HoZn3(100) surface (Pnma), Zn-terminated, with Zn beneath / r2SCAN meta-GGA / tensile surface stress τ averaged over in-plane directions 0.0 N/m
rocksalt TmSb(111) surface, terminated by a half-occupied layer of Sb, with Tm beneath / r²SCAN+rVV10 / tensile surface stress τ averaged over in-plane directions -0.1 N/m
Cu(110) surface (Fm-3m), terminated by a half-occupied layer of Cu, with Cu beneath / r2SCAN meta-GGA / tensile surface stress τ averaged over in-plane directions 1.7 N/m
Sc2Pt4GaAl (P-3m1), (10-11) surface, ending in half a plane of Al over Sc / r2SCAN meta-GGA / tensile surface stress τ averaged over in-plane directions 0.4 N/m
Bi6VO12(21-34) surface (R-3), terminated by 4 O, with O beneath / r2SCAN meta-GGA / tensile surface stress τ averaged over in-plane directions -0.9 N/m
Mg3In(10-11) surface (P63/mmc), MgIn-terminated, with 2 Mg beneath / r2SCAN meta-GGA / tensile surface stress τ averaged over in-plane directions 1.1 N/m
SiO2(010) surface (C2/m), O-terminated, with 2 Si beneath / r2SCAN meta-GGA / tensile surface stress τ averaged over in-plane directions 0.1 N/m
Ag2RuF8(100) surface (C2/m), F-terminated, with Ag beneath / r2SCAN meta-GGA / tensile surface stress τ averaged over in-plane directions 0.6 N/m
AgCuIn2Se4(102) surface (I-42m), Se-terminated, with AgCuIn2Se2 beneath / r²SCAN+rVV10 / tensile surface stress τ averaged over in-plane directions 0.5 N/m
Ca2Fe2Si2C(100) surface (C2/m), terminated by a half-occupied layer of C, with Ca beneath / r2SCAN meta-GGA / tensile surface stress τ averaged over in-plane directions 0.6 N/m
BaNb2O6(001) surface (Pmma), terminated by a half-occupied layer of O, with O beneath / r2SCAN meta-GGA / tensile surface stress τ averaged over in-plane directions 2.1 N/m
CsCl-type LuCd(110) surface (Pm-3m), LuCd-terminated, with LuCd beneath / r2SCAN meta-GGA / tensile surface stress τ averaged over in-plane directions 1.0 N/m